{"formula": "CaZn2SnSi", "sg": "I-4m2, No. 119", "xc": "SevenNet-0 (machine-learned potential)", "remark": "without LO-TO splitting", "highest optical phonon frequency at Γ [cm-1]": 211}
{"formula": "LiZn2GaCd", "sg": "I-4m2, No. 119", "xc": "r2SCAN+SOC", "enthalpy of formation [eV atom⁻¹]": 0.0}
{"formula": "Co3InN", "sg": "Pm-3m, No. 221", "case": "at the lattice parameters of Co3PdN", "xc": "DFT-r2SCAN", "frequency of the lowest Γ-point optical mode (negative values denote imaginary frequencies) [cm-1]": 170.3}
{"formula": "AgCd2GaS4", "sg": "I-42m, No. 121", "xc": "mTASK", "mh* (harmonic average over directions) [m₀]": 0.884}